Q: What does r²SCANh give for oxygen at the fluorine position in lithium scandium tetrafluoride (I4_1/a) (1 in 16)?
A: The calculated E_gap (HOMO-LUMO) is 3.747 eV, the total spin magnetic moment of the cell is 1 Bohr magnetons and the largest single-site spin moment (m_max) is 0.836 Bohr magnetons.

Q: What does r²SCAN-L give for Br substituting for Te (site 6 of 7) in CdHg6Te7 (Cm) (1 in 21)?
A: The calculated E_gap (HOMO-LUMO) is 0.000 eV.

Task: estimate the PBEsol+SOC result for gadolinium at the niobium position (site 2 of 2) in triclinic bismuth niobate (1 in 4).
Answer: calculated E_gap (HOMO-LUMO) 1.138 eV

Task: estimate the HSE result for vanadium at the lead position in lead diselenide (I4/mcm) (25% V).
Answer: calculated E_gap (HOMO-LUMO) 0.000 eV, total spin magnetic moment of the cell 3 Bohr magnetons and largest single-site spin moment (m_max) 2.726 Bohr magnetons